Simulation summary

Mn3Ir (Pm-3n) by r2SCAN meta-GGA (remark: not the ground state) => magnetic moment 3.04 μB per atom